compound & symmetry & functional & result \\
\hline
monazite lanthanum orthophosphate & - & r2SCAN & mean electron effective mass 34.00 electron masses \\
lithium titanium pyrophosphate & P21 & r2SCAN+U & bulk over shear modulus 1.54; longitudinal sound speed 6.69 km/s; transverse sound speed 3.94 km/s; mean sound speed 4.37 km/s; Debye temperature 565 K; minimum lattice thermal conductivity 1.5 W/(m K) \\